First-principles data

According to HSE06, a substitutional Ca impurity at the Hf site complexed with a substitutional Zr impurity at the Hf site in baddeleyite-type hafnia (charge -1, spin 1/2, about C1 symmetry, nucleus: Hf with 7 O at 1.97 to 2.27 Å, 2.12 Å from the atom with the most spin) (remark: this charge is never the stable one; the isotropic part lacks core polarization) has a ¹⁷⁷Hf Fermi contact hyperfine interaction of -23.0 MHz and a dipolar ¹⁷⁷Hf hyperfine coupling constant T (A∥ = a_iso + 2T) of 1.71 MHz.
At the HSE06 level, a substitutional Pt impurity at the Hf site in ordered Hf0.5Zr0.5O2 (Pc, #7) (polar orthorhombic phase, Hf and Zr in alternate (001) planes, charge -3, spin 1/2, about C1 symmetry, nucleus: Hf with 7 O at 1.99 to 2.29 Å, 3.21 Å from the atom with the most spin) (remark: hardly checked against measurements for such a metal; this charge is never the stable one; the isotropic part lacks core polarization) shows a ¹⁷⁷Hf Fermi contact hyperfine interaction of -4.05 MHz and a dipolar ¹⁷⁷Hf hyperfine coupling constant T (A∥ = a_iso + 2T) of -0.27 MHz.